Simulation summary

Q: What does DFT (r2SCAN) give for La2MnAlO6 [I4/mmm]?
A: The largest site-resolved magnetic moment is 3.18 μB, the volume magnetization μ0M is 0.00 T and the energetic preference for ferromagnetism over the lowest-lying alternative ordering is -3 meV per magnetic atom.